{"formula": "HfNb3Si2C6", "sg": "P3m1, #156", "case": "lattice fixed to that of HfTi3Si2C6", "xc": "r²SCAN", "lowest zone-centre optic mode frequency (negative when imaginary) [cm⁻¹]": 46.91}
{"formula": "InAl2P2N", "sg": "Imm2", "xc": "PET-OMat-S+D3(BJ) (machine-learned potential)", "lowest zone-centre optic mode frequency (negative when imaginary) [cm⁻¹]": 120.0, "κ_l,avg (300 K) [W/m·K]": 25.44, "isotropic average of the lattice thermal conductivity tensor at room temperature in the absence of isotopic disorder [W/m·K]": 25.51}